First-principles data

With HSE06, we obtain for Co on Hf's site in HfZrO4 (space group Pc) (polar orthorhombic phase, Hf and Zr in alternate (001) planes, charge -3, spin 1, about C1 symmetry, nucleus: O with 1 Hf at 1.98 Å, 1 Zr at 2.04 Å and 1 Co at 2.09 Å, 2.09 Å from the atom with the most spin) an isotropic ¹⁷O hyperfine coupling a of -13.0 MHz, an axial ¹⁷O hyperfine coupling b (A∥ = a + 2b) of -1.92 MHz, a quadrupole coupling eQVzz/h of ¹⁷O of -1.78 MHz, a field-gradient asymmetry η of 0.65, a net spin on the atom (in its Voronoi cell) of 0.011 electrons and a net s spin on the atom (in its PAW sphere) of 0.003 electrons.
With ωB97M-V/SMD//B3LYP-D4, we obtain for the aqueous cleavage of the Si-N bond of SiF3-N(SiH3)2 (a cluster model of silicon nitride) by HF (2 further explicit waters, etchant at 1 mol/L, associative path) (remark: this method missed its lab check; ωB97M-V's Si-N barriers are far below those from measured etch rates) a gas-phase electronic part of the Gibbs energy barrier at 25 °C of -19.0 kJ/mol, a continuum solvation part of the Gibbs energy barrier at 25 °C of -4.1 kJ/mol, a zero-point part of the Gibbs energy barrier at 25 °C of 2.6 kJ/mol, a thermal enthalpy part of the Gibbs energy barrier at 25 °C of -1.2 kJ/mol and an entropic (-TΔS) part of the Gibbs energy barrier at 25 °C of 53.9 kJ/mol.